Na5H4F [No. 166] / PBEsol+D3(BJ) (remark: doubtful: it includes the strain energy of another functional's geometry) / formation energy from the elements: -0.77 eV/atom